Simulation summary

When an ordered substitutional alloy with Be occupying 1/16 of the Cu sites in Cu [No. 225] (neutral Cu15Be cell of symmetry Im-3m) is calculated with r²SCAN (remark: good to about 1 Å³), the volume change per Be atom relative to the pure host is -2.9 Å3.